Zr5Ge4 (P63/mcm), Sc_Zr center (8-fold site), 1-in-20 replacement
functional: HISS
density of states within about 0.4 eV of the Fermi energy: 0.411 states/eV per atom

MgAl2Se4 (P-42m), P substituting for Se, 1 in 16
functional: r²SCAN+D4
total spin magnetic moment of the cell: 1 Bohr magnetons
largest atomic spin magnetic moment: 0.464 Bohr magnetons

Pt2La2SiGe3 (Amm2)
functional: DFT-PBEsol
density of states within about 0.4 eV of the Fermi energy: 0.385 states/eV per atom
enthalpy of mixing ΔH_mix from the Cmcm end members LaPtSi2 and LaPtGe2: 25.27 meV/atom

GaHf4N2 (P21/m), V_Ga⁰ center, simulation box of 28 atoms
functional: vdW-DF2
density of states within about 0.4 eV of the Fermi energy: 0.361 states/eV per atom